DFT results

compound & space group & system & theory & C$_{Q}$(⁶⁹Ga) [MHz] & ∫(ρ↑ − ρ↓) dV over the atom's Voronoi cell [electrons] \\
\hline
gallium nitride & - & Ca$_\text{Ga}$–Ca$_\text{Ga}$ pair, charge -1, spin 1/2, about Cs symmetry, nucleus: Ga with 4 N at 1.91 to 1.94 Å, 1.91 Å from the atom with the most spin, mean of 2 alike & DD-PBE0 on HSE06 geometries & 11.9 & -0.005 \\
beta-gallium(III) oxide & C2/m, No. 12 & Cl$_\text{O}$–Ca$_\text{Ga}$ pair, charge +2, spin 1, on the Ga site with 4 O at a mean 1.84 Å and the O site with 3 Ga at a mean 1.91 Å, about C1 symmetry, nucleus: Ga with 4 O at 1.81 to 1.89 Å, 1.89 Å from the atom with the most spin & DD-PBE0 on HSE06 geometries & 35.4 & -0.005 \\